DFT results

compound  symmetry  case  functional  remark  result
Si2N2O  Cmc21  O on N's site, charge -2, spin 1/2, about C1 symmetry, nucleus: Si with 1 O at 1.64 Å and 3 N at 1.71 to 1.73 Å, 3.17 Å from the atom with the most spin  hybrid DFT (HSE06)  this charge is never the stable one  net spin on the atom (in its Voronoi cell) 0.014 electrons; net s spin on the atom (in its PAW sphere) 0.005 electrons; net p spin on the atom (in its PAW sphere) 0.006 electrons; net d spin on the atom (in its PAW sphere) 0.001 electrons
β-Si3N4  -  substitutional As impurity at the N site (As_N), charge -3, spin 1/2, on the N site with 3 Si at a mean 1.74 Å, about C1 symmetry, nucleus: Si with 4 N at 1.71 to 1.75 Å, 5.29 Å from the atom with the most spin  PBEsol on HSE06 geometries  this charge is never the stable one  net spin on the atom (in its Voronoi cell) 0.004 electrons
Si  -  C at a substitutional site next to a C interstitial defect (C_Si–C_i), charge 0, spin 1, about D2d symmetry, nucleus: Si with 4 Si at 2.35 Å, 3.43 Å from the atom with the most spin, mean of 8 alike  DD-PBE0 on HSE06 geometries  -  net spin on the atom (in its Voronoi cell) 0.041 electrons
GaN  -  F interstitial defect next to a H interstitial defect (F_i–H_i), charge +1, spin 1/2, about C1 symmetry, nucleus: F with 2 Ga at 1.88 to 1.91 Å and 1 N at 2.07 Å, part of the defect, 2.07 Å from the atom with the most spin  hybrid DFT (HSE06)  a lower, rearranged state exists  net spin on the atom (in its Voronoi cell) 0.091 electrons; net s spin on the atom (in its PAW sphere) 0.006 electrons; net p spin on the atom (in its PAW sphere) 0.079 electrons
4H-SiC  -  Fe interstitial defect (Fe_i), 4H polytype, charge 0, spin 1, about C3v symmetry, nucleus: Fe with 4 C at 1.83 to 2.05 Å and 6 Si at 2.21 to 2.33 Å, part of the defect and with the most spin  DD-PBE0 on HSE06 geometries  -  net spin on the atom (in its Voronoi cell) 1.555 electrons
wurtzite ZnO  P63mc  Ag on Zn's site, charge +1, spin 1, about Cs symmetry, nucleus: Ag with 4 O at 2.08 to 2.13 Å, part of the defect and with the most spin  hybrid DFT (HSE06)  -  net spin on the atom (in its Voronoi cell) 0.604 electrons; net s spin on the atom (in its PAW sphere) -0.013 electrons; net p spin on the atom (in its PAW sphere) 0.010 electrons; net d spin on the atom (in its PAW sphere) 0.587 electrons; net f spin on the atom (in its PAW sphere) 0.001 electrons
monoclinic ZrO2  P21/c  interstitial C, charge +3, spin 1/2, about C1 symmetry, nucleus: Zr with 7 O at 2.03 to 2.25 Å and 1 C at 2.65 Å, 2.65 Å from the atom with the most spin  PBEsol on HSE06 geometries  this charge is never the stable one  net spin on the atom (in its Voronoi cell) 0.013 electrons
monoclinic HfO2  -  substitutional F impurity at the O site next to a substitutional F impurity at the O site (F_O–F_O), charge -1, spin 1/2, on the O site with 3 Hf at a mean 2.08 Å and the O site with 3 Hf at a mean 2.08 Å, about C1 symmetry, nucleus: Hf with 5 O at 2.05 to 2.60 Å and 1 F at 2.23 Å, with the most spin  hybrid DFT (HSE06)  -  net spin on the atom (in its Voronoi cell) 0.347 electrons; net s spin on the atom (in its PAW sphere) 0.006 electrons; net p spin on the atom (in its PAW sphere) 0.004 electrons; net d spin on the atom (in its PAW sphere) 0.249 electrons
alpha-quartz SiO2  P3221  substitutional Al impurity at the Si site next to a Cu interstitial defect (Al_Si–Cu_i), charge +1, spin 1/2, about C1 symmetry, nucleus: Cu with 3 O at 1.86 to 1.99 Å, part of the defect and with the most spin  r2SCAN on HSE06 geometries  -  net spin on the atom (in its Voronoi cell) 0.683 electrons
zinc-blende Si0.5Ge0.5  F-43m  substitutional N impurity at the Si site (N_Si), an ordered alloy, charge 0, spin 1/2, about Td symmetry, nucleus: Si with 4 Ge at 2.40 to 2.42 Å, 6.2 Å from the atom with the most spin, mean of 12 alike  PBEsol on HSE06 geometries  -  net spin on the atom (in its Voronoi cell) 0.008 electrons
HfSiO4  I41/amd  substitutional N impurity at the O site next to the O vacancy (N_O–V_O), charge +2, spin 1/2, about Cs symmetry, nucleus: Hf with 6 O at 2.00 to 2.21 Å and 1 N at 2.26 Å, 2.26 Å from the atom with the most spin  PBEsol on HSE06 geometries  -  net spin on the atom (in its Voronoi cell) -0.012 electrons
A-La2O3  -  substitutional F impurity at the O site (F_O), charge 0, spin 1/2, on the O site with 6 La at a mean 2.73 Å, about C3v symmetry, nucleus: F with 6 La at 2.79 to 2.84 Å and 6 O at 3.08 to 3.11 Å, part of the defect, 5.04 Å from the atom with the most spin  hybrid DFT (HSE06)  this charge is never the stable one; the defect's images may have set the spin's place  net spin on the atom (in its Voronoi cell) 0.021 electrons
InGaZnO4  P2/m  substitutional Hf impurity at the In site next to an O self-interstitial (Hf_In–O_i), Ga and Zn ordered in rows, charge 0, spin 1/2, on the In site with 6 O at a mean 2.19 Å, about Cs symmetry, nucleus: Hf with 7 O at 2.08 to 2.19 Å, part of the defect, 2.08 Å from the atom with the most spin  DD-PBE0 on HSE06 geometries  this charge is never the stable one  net spin on the atom (in its Voronoi cell) -0.019 electrons
rutile TiO2  P42/mnm  Al on Ti's site next to a vacancy of O, charge 0, spin 1/2, about C1 symmetry, nucleus: Ti with 6 O at 1.99 to 2.08 Å, with the most spin  hybrid DFT (HSE06)  -  net spin on the atom (in its Voronoi cell) 0.715 electrons; net s spin on the atom (in its PAW sphere) 0.006 electrons; net p spin on the atom (in its PAW sphere) 0.006 electrons; net d spin on the atom (in its PAW sphere) 0.697 electrons
ordered Hf0.5Zr0.5O2  Pc  Hf vacancy next to the O vacancy (V_Hf–V_O), polar orthorhombic phase, Hf and Zr in alternate (001) planes, charge -3, spin 1/2, on the O site with 2 Hf and 1 Zr at a mean 2.11 Å, about C1 symmetry, nucleus: Hf with 7 O at 2.04 to 2.24 Å, 3.4 Å from the atom with the most spin  r2SCAN on HSE06 geometries  -  net spin on the atom (in its Voronoi cell) 0.005 electrons
tetragonal rutile SnO2  -  substitutional Si impurity at the Sn site (Si_Sn), charge +1, spin 1/2, about C2v symmetry, nucleus: Sn with 6 O at 2.06 to 2.09 Å, 4.87 Å from the atom with the most spin, mean of 4 alike  hybrid DFT (HSE06)  -  net spin on the atom (in its Voronoi cell) 0.000 electrons